First-principles data

| Compound | Space group | System | Functional | Result |
|---|---|---|---|---|
| Y₅Sc₃ | P4mm, No. 99 | - | r2SCAN meta-GGA | lattice parameter along the a axis 4.982 Å; lattice parameter c 9.665 Å |
| TiCuAl | Amm2 | - | r2SCAN meta-GGA | lattice parameter along the a axis 8.066 Å; b-axis length 5.056 Å; lattice parameter c 8.534 Å |
| BaSi2 | P6/mmm | Ca substituting for Ba, 1 in 12 | r2SCAN meta-GGA | lattice parameter along the a axis 4.127 Å; lattice parameter c 5.055 Å; average of the 12 shortest interatomic distances from the doping site 3.409 Å; per-atom volume change ΔV/V0 -1.339 % |
| Rb₂KAs | P6₃/mmc, No. 194 | - | HSE06 hybrid DFT | lattice parameter along the a axis 5.911 Å; lattice parameter c 10.90 Å; calculated density 2.870 g/cm^3; mean nearest-neighbour distance 3.516 Å; minimum interatomic distance 3.413 Å |
| La2FeCoO6 | R-3 | Sn substituting for Co, 1 in 4 | r2SCAN meta-GGA | lattice parameter along the a axis 5.549 Å; lattice parameter c 13.37 Å; average of the 6 shortest interatomic distances from the doping site 2.027 Å; per-atom volume change ΔV/V0 3.521 % |
| A15 Mo₃Si | Pm3̄n, No. 223 | W at the Si position, substituted fraction x = 1/8 | r2SCAN meta-GGA | lattice parameter along the a axis 4.908 Å; average of the 12 shortest interatomic distances from the doping site 2.777 Å; per-atom volume change ΔV/V0 1.397 % |
| Ag₆Au | Fmmm, No. 69 | - | r2SCAN meta-GGA | lattice parameter along the a axis 4.106 Å; b-axis length 4.099 Å; lattice parameter c 28.83 Å; calculated density 11.56 g/cm^3; mean nearest-neighbour distance 2.900 Å; Au–neighbour distance averaged over the 12 closest atoms 2.910 Å |
| Sc5CSe4 | I4/m | Br substituting for Se, 1 in 12 | r2SCAN meta-GGA | lattice parameter along the a axis 8.488 Å; lattice parameter c 5.311 Å; average of the 6 shortest interatomic distances from the doping site 2.869 Å; per-atom volume change ΔV/V0 0.546 % |
| ScGe₂TaO₈ | I4̄m2, No. 119 | - | r2SCAN meta-GGA | lattice parameter along the a axis 6.572 Å; lattice parameter c 6.209 Å |
| InAl₂As₂Sb | Pm, No. 6 | Sn at the In position (next to 3 As and 1 Sb), substituted fraction x = 1/4 | r2SCAN meta-GGA | lattice parameter along the a axis 7.314 Å; b-axis length 4.242 Å; lattice parameter c 10.43 Å; average of the 4 shortest interatomic distances from the doping site 2.718 Å; per-atom volume change ΔV/V0 0.911 % |
| Ta₃Si₅C₈ | P3m1, No. 156 | Ge at the C position (site 3 of 8), x_Ge = 3.12% | r2SCAN meta-GGA | lattice parameter along the a axis 3.184 Å; lattice parameter c 21.85 Å; average of the 4 shortest interatomic distances from the doping site 2.351 Å; per-atom volume change ΔV/V0 1.620 % |
| Ba₂CuZn₃Sn₄ | C222, No. 21 | - | r2SCAN meta-GGA | lattice parameter along the a axis 6.677 Å; b-axis length 6.683 Å; lattice parameter c 11.23 Å |